First-principles data

ZnₓMg₁₋ₓS (x = 0.125)/CdₓMg₁₋ₓS (x = 0.3125) interface, strained to ZnSe (001)
functional: HSE06 + SOC
conduction band discontinuity ΔEc (positive if higher in Cd₀.₃₁₂₅Mg₀.₆₈₇₅S): -0.499 eV
valence band discontinuity ΔEv (positive if higher in Zn₀.₁₂₅Mg₀.₈₇₅S): -0.230 eV
theoretical bandgap of Zn₀.₁₂₅Mg₀.₈₇₅S: 4.255 eV
theoretical bandgap of Cd₀.₃₁₂₅Mg₀.₆₈₇₅S: 3.525 eV

film of rhombohedral Bi(011̄2) on rhombohedral Ga₂O₃(0001)
functional: r2SCAN+rVV10
remark: this method failed a lab check: work of separation
work per unit area to separate the interface into two free surfaces: 0.61 J m⁻²

Al_Ge or Al_Si at the SiO₂/Si₀.₅Ge₀.₅(001) interface, at a coverage of 1.62 × 10¹⁴ atoms cm⁻²
functional: HSE06
remark: includes band bending; an idealized interface; this method failed its lab check
ΔV_dopant (electron energy, SiO₂ − Si₀.₅Ge₀.₅): 0.61 eV

InₓAl₁₋ₓP (x = 0.9375)/InAs₁₋ₓPₓ (x = 0.625) interface, strained to InP (001)
functional: HSE06 + SOC
conduction band discontinuity ΔEc (positive if higher in InAs₀.₃₇₅P₀.₆₂₅): -0.255 eV
valence band discontinuity ΔEv (positive if higher in In₀.₉₃₇₅Al₀.₀₆₂₅P): -0.273 eV
theoretical bandgap of In₀.₉₃₇₅Al₀.₀₆₂₅P: 1.483 eV
theoretical bandgap of InAs₀.₃₇₅P₀.₆₂₅: 0.956 eV

film of a-La₀.₇Ga₀.₃O₁.₅ on 4H-SiC
functional: r2SCAN with hybrid band edges
remark: a learned potential made the glass; this method failed a lab check: barrier for electrons
conduction band offset (CBO, La₀.₇Ga₀.₃O₁.₅ relative to 4H-SiC): 0.112 eV

film of L12 VRh₃(110) on orthorhombic perovskite YScO₃(100)
functional: r2SCAN+rVV10
remark: this method failed a lab check: work of separation
work per unit area to separate the interface into two free surfaces: 2.50 J m⁻²

P-3m1 Ta2C(0001) on Pnma GdAlO3(110)
functional: r2SCAN+rVV10
smallest cross-interface atomic separation: 2.10 Å
dipole-induced potential shift at the interface: 1.85 eV

Y5Sn3 on 3C-SiC(001)
functional: r2SCAN
interfacial energy per unit area (γ_int): 1.66 J m⁻²

MoS2 on HfSe2
functional: r2SCAN+rVV10
areal binding energy: 15.73 meV Å⁻²
interlayer distance: 3.359 Å
interface dipole (ID): -0.002 eV

Sb(0001)/SnO₂(110) stack
functional: r2SCAN+rVV10
interfacial distance: 2.05 Å

film of a-Y₀.₆La₀.₄O₁.₅ on InAs
functional: dielectric-dependent PBE0
remark: a learned potential made the glass; this method failed its lab check
theoretical insulator band gap: 5.334 eV

2D heterostructure MoSe₂/phosphorene
functional: r2SCAN+rVV10
areal binding energy: 18.56 meV Å⁻²
interlayer distance: 3.481 Å
interface dipole (ID): -0.036 eV

BaIn electrode on a-SiO₂
functional: r2SCAN
remark: a learned potential made the glass
effective workfunction Φ_eff: 2.869 eV
vacuum work function of the electrode cleaved from the insulator: 2.247 eV
unrelaxed work of adhesion: 2.118 J m⁻²

BaₓPb₁₋ₓTiO₃ (x = 0.5)/Y₀.₅Bi₀.₅Al₀.₂₅Sc₀.₇₅O₃ interface, strained to LSAT (001)
functional: a dielectric-dependent hybrid + SOC
remark: this method failed a lab check: barrier for electrons
conduction band discontinuity ΔEc (positive if higher in Y₀.₅Bi₀.₅Al₀.₂₅Sc₀.₇₅O₃): 1.686 eV

TiSi₂(021) [Cmcm]/rhombohedral RbDyO₂(101̄4) interface
functional: r2SCAN+rVV10 with HSE06 band edges
remark: this method failed a lab check: a barrier's change between two metals on one substrate; 4f levels left out
n-type barrier height: 1.30 eV
p-type barrier height: 3.73 eV

VNi₂ on a Ge(001) substrate
functional: r2SCAN with HSE06 band edges
remark: this method failed its lab check
n-type barrier height: 0.56 eV
p-type barrier height: 0.09 eV